Computed values

Calculations on Ag_Si in the surface plane of C54-TiSi<sub>2</sub>(111) (Si termination) (lattice parameters a < b < c, Ag moves off the lattice site on relaxation) with RPBE on rescaled rev-vdW-DF2 geometries (remark: the same calculation in rev-vdW-DF2 missed its lab check on pure metals; the clean surface is partly reconstructed) yield a substitution energy (Ag taken from solid Ag, Si returned to solid Si) of 0.56 eV and a segregation energy (from the like site 4.4 Å deep, negative if this site is favored) of -1.38 eV.
With scalar-relativistic PBE0, we obtain for the isolated neutral Mn–Xe diatomic system (lowest-energy state found, with respect to the isolated atoms) (remark: not checked against measurements) an interaction energy (0.3 Å apart) of 8411.9 eV, an interaction energy (0.35 Å apart) of 5690.8 eV, an interaction energy (0.4 Å apart) of 3999.6 eV, an interaction energy (0.45 Å apart) of 2881.8 eV, an interaction energy (0.5 Å apart) of 2076.7 eV and an interaction energy (0.6 Å apart) of 1121.3 eV.
With scalar-relativistic CCSD(T), we obtain for the isolated neutral B–Sc diatomic system (lowest electronic state found, head-on collision, vs. center-of-mass energy) (remark: not checked against measurements) a distance of closest approach (at 1 eV) of 1.574 Å, a distance of closest approach (at 3 eV) of 1.408 Å, a distance of closest approach (at 10 eV) of 1.153 Å, a distance of closest approach (at 30 eV) of 0.932 Å, a distance of closest approach (at 100 eV) of 0.709 Å and a distance of closest approach (at 300 eV) of 0.4947 Å.
Calculations on an O atom (in CO; bonded to C) of reacted W(CO)6 (split into C5O5W (on Co) and CO (on Co)) on adsorbate-free Co (0001) facet (1.19 nm⁻² coverage) with r2SCAN on r2SCAN+rVV10 geometries (remark: other products may be lower) yield a Bader charge of O (ground state) of -1.14 e, a Bader charge of O (with the core hole, counting its charge) of -0.72 e and an adsorbate's gain of Bader electrons with the core hole (which overstates the charge transfer) of 1.03.
Calculations on the reaction [Al(H<sub>2</sub>O)<sub>6</sub>]³⁺ + C<sub>4</sub>H<sub>5</sub>NO<sub>4</sub>²⁻ ⇌ [Al(C<sub>4</sub>H<sub>5</sub>NO<sub>4</sub>)(H<sub>2</sub>O)<sub>3</sub>]⁺ + 3 H<sub>2</sub>O in aqueous solution (ligand, in any protonation state: L-aspartate) with DLPNO-CCSD(T)/CBS//B3LYP-D4 plus ωB97M-V/SMD solvation with no outer waters (remark: the same calculation in ωB97M-V/SMD missed its lab check; the method's mean absolute error on like measurements is 9.5 log units) yield a log10 of the binding constant at 25 °C of 33.0.
Calculations on gaseous PMe2(SH) with PBE0-D3(BJ) yield a dipole moment of 1.24 D, a HOMO energy of -6.80 eV, a calculated HOMO-LUMO gap of 6.47 eV, a zero-point energy of 223.5 kJ/mol, a standard entropy at 298 K of 336 J/(mol K) and a harmonic wavenumber of the strongest infrared band of 969 cm-1.
Calculations on the transition state of the first step in aqueous-phase Si-Ge cleavage of the SiGe model compound SiH<sub>2</sub>F-GeH<sub>3</sub> by H2O (3 further explicit waters, in pure water, associative path; at this point: Si-O forms and 2 H transfers) with B3LYP-D4/C-PCM yield a Si-Ge distance (bond to the leaving group) of 2.408 Å, a magnitude of the imaginary frequency of 322 cm-1, a Si-O distance (forming bond) of 1.882 Å and an angle between the forming bond and the bond to the leaving group of 89 degrees.
Calculations on OH adsorbed on amorphous SiO2 with 2.1 OSiMe3 and 2.1 OH per nm² (molecular adsorption, coverage 0.69 nm⁻²) with r2SCAN+rVV10 (remark: distant slab atoms move, so it may depend on the cell's size; one small patch, and a learned potential made the glass; the surface is metastable, as it has a lower form) yield a shortest bond from adsorbate O to surface Si of 1.65 Å and a largest change in O-H bond length on adsorption of -0.012 Å.
Calculations on a vacuum-separated HfO<sub>2</sub> (110) slab containing 8 cation planes and constructed from the cubic structure (space group Fm-3m) (with 3 adsorbed H<sub>2</sub>O per face in a 36 Å² surface unit cell) with LDA on r2SCAN+rVV10 geometries (remark: the same calculation in r2SCAN+rVV10 missed its lab check; the film left that phase as it relaxed, and what it became depends on the search; rough, as the bare film leaves this phase) yield an energy change from the bare film (per H2O taken up, negative if favorable) of -1.921 eV.
With HSEsol, we obtain for Al<sub>Ge</sub> in hexagonal germanium dioxide (charge-state-specific ground-state geometry) (remark: not checked against measurements) a transition level above valence band (0/-1) of 1.43 eV, a pressure coefficient of the transition level's height above the valence band (0/-1) of 8 meV/GPa and a pressure coefficient of the transition level's depth below the conduction band (0/-1) of 36 meV/GPa.
Calculations on an O atom (bonded to 3 Ga; 2.87 Å from the defect) at an O vacancy holding one H (charge -1; as H on metal; the missing O was bonded to 1 In and 2 Ga; nearest metals Ga at 1.6 Å, In at 1.6 Å, Ga at 2.2 Å, In at 3.1 Å and Ga at 3.6 Å) in melt-quenched amorphous InGaZnO<sub>4</sub> (quench rate 3 K/ps) with LAK on r2SCAN geometries (remark: such values missed their lab check; a learned potential made the glass; metals trap two of the electrons, and in HSE06 such forms are almost never as stable as charge +1) yield a quadrupole coupling C_Q of ¹⁷O of 5.46 MHz.
With rev-vdW-DF2, we obtain for the dissociation of adsorbed CCCHCHCC into adsorbed CCCHCCC and H on the Al/Ir-terminated IrAl(110) surface (remark: this method missed its lab check; a much lower path may exist) an activation barrier from the adsorbed reactant of 2.06 eV.
With ωB97M(2)//PBE0-D3(BJ), we obtain for the gas-phase reaction Pt(CH3)2(cod) → Pt(cod) + C2H6 (cod: 1,5-cyclooctadiene) (remark: not checked against measurements) a reaction enthalpy at 298 K of 198.0 kJ/mol.
With r2SCAN meta-GGA, we obtain for a freestanding 1.04 nm thick membrane with (100) surface orientation, made of ruthenium aluminide (space group Pm-3m) (thickness 7 atomic layers, two Al-terminated surfaces, plus an ordered top-side Cl adlayer, areal density 5.6 at./nm², T = 300 K, I ∥ [011]) (remark: not checked against measurements) a ballistic conductance per width (Fermi level shifted by -0.2 eV) of 12.3 G₀/nm, a ballistic conductance per width (Fermi level shifted by -0.1 eV) of 11.5 G₀/nm, a ballistic conductance per width (Fermi level shifted by +0.1 eV) of 8.62 G₀/nm and a ballistic conductance per width (Fermi level shifted by +0.2 eV) of 8.08 G₀/nm.
With rev-vdW-DF2, we obtain for a cluster of 2 Rh atoms on the 2×1-reconstructed Si(100) surface with one H adsorbed on each dimer atom (most stable structure found, including reactions with the surface) (remark: the same calculation in r2SCAN+rVV10 missed its lab check; an atom lies within the surface; it reacts with the surface, and a lower structure may well be missing) a binding energy per atom against isolated adatoms (positive if bound) of 0.42 eV, an energy per atom relative to the bulk metal of 0.74 eV and a binding energy per atom against free atoms (positive if bound) of 5.37 eV.
Calculations on one CO2 molecule on free-standing monolayer h-BN with a triangular nine-atom hole (six B and three N) whose 9 rim atoms each carry one H (at the TS for diffusion through the layer) with r2SCAN+rVV10 yield a shortest distance from the molecule's C to the sheet's N of 3.07 Å, a longest C-O bond length in the molecule of 1.169 Å, a widening of the opening (mean in-plane move of the nearest atoms away from the guest) of 0.05 Å, a largest displacement of an atom of the sheet of 0.36 Å, a deformation energy of the sheet of 0.07 eV and a net spin moment of 0.00 μB.
Calculations on O-site vacancy in amorphous quaternary In–Ga–Zn–O, In:Ga:Zn = 1:3:2 (independent structural model 4 with 168 atoms) with HISS (remark: a learned potential made the glass; not checked against measurements; corrected for the glass's own relaxation) yield a transition level below conduction band (+2/0, between each charge's most stable site) of 0.42 eV.
With a collision-limit estimate on CCSD(T)//PBE0-D3(BJ), we obtain for the gas-phase reaction [GeMe2]2 → 2 GeMe2 (remark: not checked against measurements; a structure keeps a stray imaginary mode) a log10 of an upper bound on the high-pressure rate constant in s⁻¹ (200 °C) of 0.7, a log10 of an upper bound on the high-pressure rate constant in s⁻¹ (300 °C) of 3.8 and a log10 of an upper bound on the high-pressure rate constant in s⁻¹ (400 °C) of 5.9.
Calculations on Fe<sub>Si</sub> in disilicon dinitride oxide (space group Cmc2<sub>1</sub>) (charge-state-specific ground-state geometry) with r2SCAN meta-GGA (remark: not checked against measurements) yield a relaxation volume (charge 0) of 4.9 Å³.
Calculations on a pseudomorphic Hf overlayer on Ta(100) (1 ML thick) with r2SCAN+rVV10 yield a work function of 3.72 eV, a shortest distance from the first layer to substrate Ta of 2.88 Å, a Bader charge per atom of the first layer of 0.40 e, a magnitude of the top layer's Hirshfeld spin moment per atom of 0.12 μB and a top layer's d-band centre relative to the Fermi level of 1.80 eV.
With r2SCAN meta-GGA, we obtain for a stack of Al2O3 on Si(001) (interface 2, the lower (001) face of Si against Al2O3) (remark: one small model of the interface; the same calculation in HSE06 missed its lab check) a valence band offset (VBM of Si less that of amorphous Al2O3) of 2.83 eV and a conduction band offset (CBM of amorphous Al2O3 less that of Si) of 0.78 eV.
With PBE0-D3(BJ)//ωB97X-D3(BJ), we obtain for the gas-phase dissociative electron attachment e⁻ + Si(NHMe) → Si⁻ + NHMe (remark: not checked against measurements) a thermochemical threshold energy at 0 K of 2.66 eV.
Calculations on trichloro(cyclopentadienyl)hafnium adsorbed on a full inhibitor layer of bis(dimethylamino)dimethylsilane (bound by SiMe2(NMe2)2 → SiC6H17N2* + ½ H2; 1.9 per nm²) on bare Ru(0001) (1.57 nm² cell, gas at 10 Pa) with transition-state theory on r2SCAN+rVV10 (remark: not checked against measurements; with estimated vibrations) yield a log10 of the equilibrium fractional coverage by the intact molecule, ignoring reactions (250 °C) of -9.0.
Calculations on the aqueous-phase complexation of [ScF<sub>4</sub>(H<sub>2</sub>O)<sub>2</sub>]⁻ with F⁻ yielding [ScF<sub>5</sub>(H<sub>2</sub>O)]²⁻ and H<sub>2</sub>O with ωB97M-V/SMD//B3LYP-D4 with 12 explicit outer waters plus a DLPNO-CCSD(T) correction found without them (remark: the same calculation in ωB97M-V/SMD missed its lab check; the method's mean absolute error on like measurements is 2.3 log units) yield a log10 of the binding constant at 25 °C of 3.5.
Calculations on the H<sub>i</sub>–Hf<sub>Zr</sub> center in m-zirconia (charge -1, C1 symmetry, local vibrational mode: the highest of 3) with r2SCAN meta-GGA yield a share of the mode's kinetic energy (on the defect's H) of 0.97.
Calculations on an In atom (neighbours O at 2.07, 2.10, 2.13, 2.14 and 2.36 Å; nearest metal Ga at 3.13 Å; 4.28 Å from the defect) at an O vacancy (charge +1; the missing O was bonded to 1 In, 1 Ga and 2 Zn; nearest metals Zn at 1.8 Å, In at 2.0 Å, Zn at 2.3 Å, Ga at 2.5 Å and Zn at 3.2 Å) in non-crystalline In–Ga–Zn oxide with [In]:[Ga]:[Zn] = 1:1:2 with HSE06 on r2SCAN geometries (remark: not checked against measurements; a learned potential made the glass; it may ionize in a larger cell; this method's Ga and In couplings were 30 to 70% too small in two measured radicals; the isotropic part lacks core polarization; this form is never the stable one in HSE06) yield an isotropic ¹¹⁵In hyperfine coupling of 81.4 MHz, a principal ¹¹⁵In hyperfine value (smallest in size) of 80.1 MHz, a principal ¹¹⁵In hyperfine value (middle in size) of 80.6 MHz and a principal ¹¹⁵In hyperfine value (largest in size) of 83.5 MHz.
Calculations on the reaction NH2* + H2S → SH* + NH3 (surface group's replacement) on GaN(10-10), outermost Ga atoms each bonded to one NH<sub>2</sub>, outermost N atoms each bonded to one H (slab model with a 0.99 nm² lateral cell) with ωB97M-V//r2SCAN+rVV10 (remark: not checked against measurements) yield an adsorption energy before reaction (negative if bound) of -0.34 eV, a reaction energy (from the separated reactants to the separated products) of -0.41 eV, a reaction energy (from the separated reactants to the separated products, at the best site found) of -0.62 eV, a reaction energy (from the separated reactants to the adsorbed products, before desorption) of -0.85 eV and a desorption energy of the gaseous product of 0.44 eV.
Calculations on gaseous MoF4(OH) (name: tetrafluoro(hydroxo)molybdenum) with ωB97M-V//ωB97X-D3(BJ) yield a Mo 4d share of the extra electron's orbital in the relaxed anion of 69 %, a F 2p share of the extra electron's orbital in the relaxed anion of 25 %, a share of the extra electron's orbital in the relaxed anion that lies outside the free atoms' occupied shells of 6 % and a root-mean-square radius of the extra electron's orbital in the relaxed anion of 1.3 Å.
With DD-RSH-CAM, we obtain for Bi on Al's site in CuAu-ordered GaAlAs2 (space group P-4m2) (an ordered alloy) a zero phonon line (hole capture at charge 0) of 1.05 eV, a relaxation energy (hole capture at charge 0) of 0.14 eV, a mean phonon energy (hole capture at charge 0) of 29 meV, a lower bound on the Huang Rhys factor (hole capture at charge 0) of 4.9, a classical barrier to nonradiative capture (hole capture at charge 0) of 1.46 eV and an emission peak if radiative (hole capture at charge 0) of 0.91 eV.
Calculations on the isolated neutral Co–In diatomic system (lowest-energy state found, with respect to the isolated atoms) with scalar-relativistic LDA (remark: not checked against measurements) yield an interaction energy (2.2 Å apart) of -2.430 eV.
Calculations on oxygen interstitial (O_i) in amorphous In<sub>2</sub>O<sub>3</sub> (E<sub>F</sub> − E<sub>CBM</sub> = 0, Δμ = 0 with respect to ½O<sub>2</sub>) with HSE06 hybrid DFT (remark: a learned potential made the glass; not checked against measurements, and a related check on crystals missed) yield a standard deviation over sites of the formation energy (charge 0) of 0.27 eV and a standard deviation over sites of the formation energy (charge -2) of 0.50 eV.
Calculations on layered hexagonal (held flat) GaN with Sb on 8.33% of the cation sites (stress-free, one quasi-random Ga44Sb4N48 cell) with HSE06 on r2SCAN+rVV10 geometries (remark: not checked against measurements) yield a highest filled level relative to the wurtzite phase's (aligned at the anions) of 0.13 eV and a lowest empty level relative to the wurtzite phase's (aligned at the anions) of 0.03 eV.